DFT results

HISS run on Sn-for-Si substitution near the Si4O5N2/Si(001) interface, z = 1.2 Å into a-Si4O5N2 (z = 0 at interface 2), bonding neighbors: 1 N, 3 O (remark: one site in one model; a metastable level in HSE06; includes a wider rearrangement of the stack; the same calculation in HSE06 missed its lab check) finished: energy of the -1/-2 charge transition level above the valence-band maximum of silicon = 1.10 eV